First-principles data

Q: What does PET-MAD-S 1.6 (machine-learned potential) give for a neutral Ge-on-Si antisite in LaRu2GeSi (space group I4mm) (25-atom cell, from the pure elements)?
A: The formation energy E_f is 0.51 eV.

Q: What does rMS-RPBEl give for a neutral Si vacancy (3-fold site) in Sc3Si5 (space group P31m, trigonal) (24-atom supercell, Sc-rich conditions) (remark: doubtful: it includes the strain energy of another functional's geometry)?
A: The formation energy E_f is -0.15 eV.